First-principles data

crystal  space group  system  functional  result
rhombohedral CuAlSe$_{2}$  R3m  -  r2SCAN+SOC  density of states within about 0.4 eV of the Fermi level 0.084 states/eV per atom
tetragonal ZrScTi$_{2}$Ni$_{8}$Al$_{4}$  I4/mmm  -  r2SCAN meta-GGA  density of states within about 0.4 eV of the Fermi level 0.670 states/eV per atom; energy of mixing from ScTiNi4Al2 and ZrTiNi4Al2 in the P4/mmm structure -1.298 meV/atom
rhombohedral CuGeAsS  R3m  point defect P$_\text{As}$, 25% P doping  r2SCAN meta-GGA  density of states within about 0.4 eV of the Fermi level 0.094 states/eV per atom
Mg2ZnGa9  P4/mmm  Cd substituting for Ga (site 3 of 4), 1 in 18  GGA-PBEsol  density of states within about 0.4 eV of the Fermi level 0.356 states/eV per atom
cubic perovskite BaMoO3  Pm-3m  -  WC  density of states within about 0.4 eV of the Fermi level 0.405 states/eV per atom
rhombohedral SrHfZr$_{2}$N$_{4}$  R3m  point defect Ti$_\text{Zr}$ (site 2 of 2), site fraction 1/8  r2SCAN+SOC  density of states within about 0.4 eV of the Fermi level 0.247 states/eV per atom
tetragonal Si$_{3}$C$_{2}$Ge  P$\bar{4}$m2  point defect F$_\text{i}^{0}$, supercell of 48 atoms  r2SCAN+D3(BJ)+SOC  density of states within about 0.4 eV of the Fermi level 0.152 states/eV per atom
Ca2Y3S6  C2/m  Cl substituting for S (site 2 of 2), 1 in 18  r2SCAN+SOC  density of states within about 0.4 eV of the Fermi level 0.293 states/eV per atom
hexagonal VMoIr$_{6}$  P$\bar{6}$m2  point defect v$_\text{Ir}^{0}$ (site 2 of 2), supercell of 24 atoms  r2SCAN+SOC  density of states within about 0.4 eV of the Fermi level 0.555 states/eV per atom
monoclinic MgPt$_{5}$Pd$_{2}$  C2/m  -  GGA-PBEsol  density of states within about 0.4 eV of the Fermi level 0.977 states/eV per atom
D022 TiAl$_{3}$  -  point defect Sb$_\text{Al}$ (site 1 of 2), site fraction 1/27  r2SCAN meta-GGA  density of states within about 0.4 eV of the Fermi level 0.368 states/eV per atom
hexagonal Sc$_{2}$Mn$_{3}$Fe  P6$_{3}$/mmc  -  HSEsol  density of states within about 0.4 eV of the Fermi level 0.739 states/eV per atom; spin polarisation near the Fermi level -65.28 %; largest spin moment on one atom 2.671 μB
La2RhNi8Al  Cmmm  neutral La vacancy, 36-atom cell  r2SCAN+rVV10  density of states within about 0.4 eV of the Fermi level 1.083 states/eV per atom
hcp Ag  P6$_{3}$/mmc  point defect Mo$_\text{Ag}$, site fraction 1/36  HSE06 hybrid DFT  density of states within about 0.4 eV of the Fermi level 0.249 states/eV per atom; spin polarisation near the Fermi level 3.63 %; net spin moment of the cell 3.814 μB; largest spin moment on one atom 3.397 μB
orthorhombic Zr$_{3}$Se$_{2}$  Fmmm  -  HSE06 hybrid DFT  density of states within about 0.4 eV of the Fermi level 0.269 states/eV per atom
monoclinic Sc$_{2}$Cr$_{2}$CSi$_{2}$  C2/m  point defect Cr$_\text{Sc}^{0}$, supercell of 28 atoms  GGA-PBEsol  density of states within about 0.4 eV of the Fermi level 0.529 states/eV per atom; spin polarisation near the Fermi level 13.06 %; net spin moment of the cell 2.756 μB; largest spin moment on one atom 2.356 μB